RuCo2Ni (space group P4/mmm) by DFT-PBEsol → density of states within about 0.2 eV of the Fermi level 1.398 states/eV per atom, mean Fermi velocity 2.890 10⁵ m/s, spin polarisation near the Fermi level 4.34 %, largest spin moment on one atom 1.201 μB
InAuSe (space group P4/mmm) by optB86b-vdW (remark: doubtful) → density of states within about 0.2 eV of the Fermi level 0.517 states/eV per atom, mean Fermi velocity 6.379 10⁵ m/s
Lu (space group P63/mmc) by DFT-PBE → density of states within about 0.2 eV of the Fermi level 1.716 states/eV per atom, mean Fermi velocity 2.924 10⁵ m/s
TiNb2TaSi4 (space group Pmm2), -2% uniaxial strain along [100] by DFT-PBE → density of states within about 0.2 eV of the Fermi level 0.437 states/eV per atom